Simulation summary

According to CCSD(T)//ωB97X-D3(BJ), the gas-phase dissociative electron attachment e⁻ + RuMe(CO)2 → Ru(CO)2⁻ + CH3 (remark: not checked against measurements) has a thermochemical threshold at 0 K of 0.76 eV.

According to LDA on r²SCAN+rVV10 geometries, a free-standing (110) film of 4 cation layers cut from tetragonal (P42/nmc) Hf0.5Zr0.5O2 (indexed on a 3.6 × 3.6 × 5.2 Å cell, Hf and Zr in alternate planes, bare, held to its symmetry) (remark: not checked against measurements; keeps its phase only while its symmetry is held) has a surface energy γ (mean of both faces) of 2.39 J m⁻², a relative energy with the bulk monoclinic (P21/c) phase set to zero of 1062.5 meV per cation and an absolute difference in E_vac between the top and bottom surfaces of 0.00 eV.

At the HISS level, substitutional B on the Al site in AlN (aluminum nitride) (net spin moment: 1 μB for charge +1, 0 μB for charge 0) (remark: the carrier changes its orbital on the way; from an extrapolated curve; such barriers missed their lab check, and real ones can be far lower) shows a Marcus electron-capture barrier, q = +1 of 1.67 eV, a classical thermal barrier for hole capture from the 1D configuration-coordinate model, starting charge state 0 of 0.23 eV and a Marcus barrier for hole capture in charge state 0 of 0.07 eV.

At the GGA-PBEsol level, anatase TiO2:Mg,H (1 Mg replacing Ti, 2 interstitial H, 8-formula-unit cell) (relaxed to zero stress, lowest-energy configuration sampled, SG P1, axes as in ideal anatase, a ≤ b) (remark: the same calculation in r2SCAN+rVV10 missed its lab check) shows an ω_soft (E ∥ a) of 104 cm^-1, a polar soft-mode frequency ωSM along b of 101 cm^-1, a wavenumber of the soft transverse optical phonon polarised along c of 241 cm^-1, a soft-mode share of the a-axis lattice permittivity of 0.33, a b-axis soft-mode contribution normalized to the b-axis ionic dielectric constant of 0.36 and a soft-mode fraction of the ionic dielectric tensor component ε_ion,cc of 0.14.

According to RPBE//rev-vdW-DF2, the reaction CH3N(CH2)NH2* → CH3NCH2* + NH2* on Mo(110) (remark: not checked against measurements) has a ΔE_rxn (species adsorbed separately) of -2.34 eV.

According to HSE06, Au on Si's site in alpha-quartz SiO2 [P3221] (charge -2, spin 1/2, about C1 symmetry, nucleus: Si with 4 O at 1.56 to 1.65 Å, 3.35 Å from the atom with the most spin) has a spin density integrated over the atom's Voronoi cell of 0.006 electrons, a site-projected net spin of s character (PAW sphere) of 0.001 electrons, a spin-up minus spin-down p occupation in the atom's PAW sphere of 0.003 electrons and a d-orbital spin population in the atom's PAW sphere of 0.003 electrons.

At the DD-PBE0 level, interstitial O in amorphous In-Ga-Zn oxide (In:Ga:Zn = 4:1:1) (at a site where it rests at charge 0 as a peroxide ion, with O bonded to In at 2.15 Å, In at 2.37 Å, and O bonded to In at 2.15 Å, In at 2.28 Å, In at 2.38 Å) (remark: a learned potential made the glass; not checked against measurements, and a related check on crystals missed; a single hole may be bound too weakly; one site in one model) shows a correlation energy U of -0.99 eV.

According to ωB97M-V//ωB97X-D3(BJ), gaseous Ga(CH2tBu)Cl (name: chloro(neopentyl)gallium) (remark: not checked against measurements) has an AIE of 6.55 eV.

At the r²SCAN level, substitutional In on the Mg site in MgO (magnesium oxide) shows a distance between In and its nearest neighbor O in the +1 charge state of 2.15 Å and an In dopant offset from the lattice site at q = +1 of 0.00 Å.

According to LAK + Landauer transport, the bcc Ta(110) / bcc W(110) junction (stack given from the bottom up, maximum strain 2.1%, parallel close-packed rows) (remark: the same calculation in r2SCAN missed its lab check; an idealized interface) has an areal resistance of 1.39 fΩ m², a R̄ (incident from bottom Ta) of 74.6 %, a mean electron reflection probability for incidence from the upper W of 41.4 % and a Landauer conductance per unit area of 0.4172 ×10¹⁵ S/m².

At the HSE06 on r²SCAN geometries level, an In atom (bonded to 6 O; 3.56 Å from the defect) at an O vacancy (charge 0; the missing O was bonded to 1 In, 1 Ga and 2 Zn; nearest metals Zn at 1.6 Å, Ga at 1.8 Å, Zn at 1.8 Å, In at 2.9 Å and Zn at 3.4 Å) in amorphous phase of In-Ga-Zn-O with 2:1:2 cation stoichiometry (remark: such values missed their lab check, which had only other elements; a learned potential made the glass) shows a ¹¹⁵In nuclear quadrupole coupling constant (C_Q) of 172 MHz.

At the LAK on r²SCAN geometries level, an O atom (bonded to 3 In at 2.09 to 2.21 Å) in amorphous In-Ga oxide (In:Ga = 3:1) (defect-free, quenched sample 3) (remark: such values missed their lab check; a learned potential made the glass) shows a ¹⁷O C_Q of 4.50 MHz.